Si(100)-(2×1), with one H on each dimer atom, carrying the product of Si-H* + Ru(tmm)(CO)3 → Si-Ru(CO)3(tmm·H)*, reaction Ru(CO)3(tmm·H)* + H2 → RuH(CO)3* + tmm·H2, 1.18 nm² cell, gas at 10 Pa; transition-state theory on r2SCAN+rVV10 (remark: not checked against measurements; the precursor's own reaction is doubtful); log10 of the first-order rate constant for desorption of the gaseous product in s⁻¹ at 250 °C 7.3; decadic logarithm of the reaction probability per incident molecule at 250 °C -13.4
TiN(111), with a full layer of O in the places of the next N, and H on one O in three, carrying the product of O-H* + Ru(tmm)(CO)3 → O-Ru(CO)3(tmm·H)*, H2 adsorbed, lateral cell area: 0.93 nm²; transition-state theory on rev-vdW-DF2//r2SCAN+rVV10 (remark: not checked against measurements; the precursor's own reaction is doubtful; the reference surface relaxed to a lower form); log10(k_des/s⁻¹) for molecular desorption at 450 °C 13.2
α-cristobalite SiO2(101) surface with a single-silanol density of 4.9 nm⁻², reaction O-H* + Ru(PhEt)(Et-chd) → O-Ru(Et-chd)(PhEt·H)* (Ru(PhEt)(Et-chd) = (1-ethyl-1,4-cyclohexadiene)(ethylbenzene)ruthenium), lateral cell area: 1.63 nm²; ωB97M-V//r2SCAN+rVV10 (remark: r2SCAN+rVV10 missed its lab check on barriers; a lower path may exist); activation energy E_a referenced to the adsorbed state 2.21 eV; transition-state level, with the zero of energy at the separated reactants 1.13 eV
amorphous HfO2 with 6.7 OH/nm², reaction O-H* + HfCpCl3 → O-HfCl3* + CpH (HfCpCl3 = trichloro(cyclopentadienyl)hafnium) at a full inhibitor layer of (dimethylamino)trimethylsilane (bound by SiMe3(NMe2) + H* → SiC3H9* + C2H7N; 2.5 per nm²), 1.19 nm² surface unit cell, gas-phase pressure of 10 Pa; transition-state theory on r2SCAN+rVV10 (remark: not checked against measurements; one patch of a glass that a learned potential made; with estimated vibrations); lg(r_net / s⁻¹) per site, competing pathways excluded, T = 150 °C -13.4; lg(r_net / s⁻¹) per site, competing pathways excluded, T = 250 °C -11.4; lg(r_net / s⁻¹) per site, competing pathways excluded, T = 350 °C -10.1
bare (110) face of molybdenum, reaction ZnEt2 → C4H9Zn* + H* (by C-H scission; ZnEt2 = diethylzinc) at a full inhibitor layer of butanethiol (bound by BuSH → C4H9S* + ½ H2; 5.9 per nm²), lateral cell area: 1.54 nm²; rev-vdW-DF2//r2SCAN+rVV10 (remark: not checked against measurements; other bonds change too; the inhibitors move aside, over an unknown barrier); energy change of reaction from isolated reactants to adsorbed products 0.47 eV
a-Al2O3/O-Co(CO)2* with 7.2 OH nm⁻², formed via O-H* + CoCp(CO)2 → O-Co(CO)2* + CpH, H2 adsorbed, 1.11 nm² surface unit cell, gas-phase pressure of 10 Pa; transition-state theory on r2SCAN+rVV10 (remark: not checked against measurements; one patch of a glass that a learned potential made; the slab has a lower form); log10 of the equilibrium site occupancy (fraction of sites) by the intact molecule at 250 °C, neglecting reactions -8.0
hydroxylated hexagonal La2O3(0001), with 10.0 OH per nm², reaction O-H* + MoCl5 → O-MoCl4* + HCl at a full inhibitor layer of aniline (bound by aniline + OH* → C6H6N* + H2O; 3.3 per nm²), less one molecule per cell,, 1.20 nm² cell; rev-vdW-DF2//r2SCAN+rVV10 (remark: not checked against measurements; from a constrained structure, not a true saddle; the slab has a lower form; the surface has many forms, and lower ones may exist; the true top may be higher); transition-state level, with the zero of energy at the separated reactants -1.56 eV; ΔE_TS, inhibited minus uninhibited surface, each at its best site 1.73 eV
bare Co(0001), reaction CoCp2 → C10H9Co* + H* (by C-H scission; CoCp2 = bis(cyclopentadienyl)cobalt) at a full inhibitor layer of acetic acid (bound by AcOH → C2H3O2* + ½ H2; 6.8 per nm²), less one molecule per cell,, 1.47 nm² cell; rev-vdW-DF2//r2SCAN+rVV10 (remark: not checked against measurements; the inhibitors move aside, over an unknown barrier); transition-state level, with the zero of energy at the separated reactants 0.41 eV; ΔE_TS, inhibited minus uninhibited surface, each at its best site 1.46 eV; energy change of reaction from isolated reactants to adsorbed products 0.09 eV
hydroxylated w-ZnO(0001) with 5.6 bridging OH nm⁻², tetrakis(dimethylamido)hafnium adsorbed on a full inhibitor layer of (dimethylamino)trimethylsilane (bound by SiMe3(NMe2) + H* → SiC3H9* + C2H7N; 2.8 per nm²), lateral cell area: 1.44 nm²; optB88-vdW//r2SCAN+rVV10 (remark: not checked against measurements; the polar slab has an unscreened field); ΔE_ads for the molecularly adsorbed state (negative = stable) -0.76 eV
bare (111) face of copper, reaction Ru(chd)(CO)3 → Ru(chd)(CO)2* + CO* (Ru(chd)(CO)3 = tricarbonyl(1,3-cyclohexadiene)ruthenium) at a full inhibitor layer of acetylacetone (enol) (bound by Hacac → C5H7O2* + ½ H2; 2.7 per nm²), lateral cell area: 1.48 nm²; r2SCAN+rVV10 (remark: not checked against measurements; an unconfirmed saddle; the inhibitors move aside, over an unknown barrier); transition-state level, with the zero of energy at the separated reactants 0.26 eV; activation energy E_a referenced to the adsorbed state 0.62 eV; ΔE_TS, inhibited minus uninhibited surface, each at its best site 1.31 eV
bare cubic TaN(100), distorted, pentakis(dimethylamido)tantalum adsorbed on a full inhibitor layer of bis(dimethylamino)dimethylsilane (bound by SiMe2(NMe2)2 → SiC4H12N* + C2H6N*; 1.3 per nm²), less one molecule per cell,, 1.54 nm² cell; optB88-vdW//r2SCAN+rVV10 (remark: not checked against measurements; its electronic state is in doubt; the ideal slab's distortion is peculiar to this cell); ΔE_ads for the molecularly adsorbed state (negative = stable) -1.84 eV
Ru(0001)-(1×1)-H with H in fcc sites, methoxo(methyl)bis(methylcyclopentadienyl)hafnium adsorbed, lateral cell area: 1.01 nm²; RPBE//r2SCAN+rVV10 (remark: not checked against measurements; crowded by its periodic images); ΔE_ads for the molecularly adsorbed state (negative = stable) 0.52 eV